Simulation summary

When L1₂-ordered Pt$_{3}$Ag is calculated with optB86b-vdW, the lowest optical phonon at the zone centre (negative if imaginary) is 121.6 cm⁻¹.
We ran HISS on Ta5W [P-1] and found that its density of states within about 0.4 eV of the Fermi level is 0.826 states/eV per atom.